First-principles data

V4CrCo3 [P4/mmm], under biaxial strain of +2% in the (001) plane, other dimensions fixed | DFT (PBEsol) (remark: doubtful) | E_strain: 13.90 meV per atom